When CaY2Zr3N6 (space group C2/m, #12) is calculated with HSE06 hybrid DFT, the computed band gap is 0.0 eV.
We ran r2SCAN+rVV10 on GaSe2 (space group Pm, #6) and found that its computed band gap is 0.3 eV.
When Sr2NdCu2NbO8 (space group I4/mcm, #140) is calculated with HSE06 hybrid DFT (remark: 4f levels left out), the computed band gap is 2.6 eV.
We ran r2SCAN meta-GGA on Ta3C (space group Pmmn, #59) and found that its computed band gap is 0.0 eV.